First-principles data

## GaS (R3̄m), cadmium substituting for gallium, 1 in 14
DFT (LDA) results
remark: doubtful: it includes the strain energy of another functional's geometry
substitution energy E_sub: 1.16 eV

## Ir3PtCu4 (C2/m), Au substituting for Cu (next to 6 Cu and 6 Ir), 1 in 16
vdW-DF2 results
remark: doubtful: it includes the strain energy of another functional's geometry
substitution energy E_sub: 0.39 eV

## Y₈GeAs₃Te₄ (R3̄m), selenium substituting for tellurium (site 1 of 2), 1 in 8
DFT-PBEsol results
substitution energy E_sub: -0.68 eV

## VCaNaO₄ (Cmcm), niobium substituting for vanadium, 1 in 4
DFT-r2SCAN results
substitution energy E_sub: -0.19 eV